transition-state theory on PBEsol with r2SCAN+rVV10's prefactor run on isolated Pt adatom on Cu(111) (remark: the same calculation in r2SCAN+rVV10 missed its lab check on barriers; only a scale, as the barrier is under 3 kT) finished: per-path rate constant for hopping in the lowest-barrier direction at 25 °C = 2.7e+11 s⁻¹, per-path rate constant for hopping in the lowest-barrier direction at 100 °C = 4e+11 s⁻¹, per-path rate constant for hopping in the lowest-barrier direction at 250 °C = 6.3e+11 s⁻¹, per-path rate constant for hopping in the lowest-barrier direction at 400 °C = 8e+11 s⁻¹